With HLE16, we obtain for a (010) slab of ordered Cd0.75Zn0.25S0.75Se0.25 [#8] (8.1 Å thick film) an ionisation energy of 7.55 eV.
With r2SCAN+rVV10, we obtain for a (001) slab of MgNaCsO2 [#15] (9.7 Å thick film) an ionisation energy of 3.28 eV.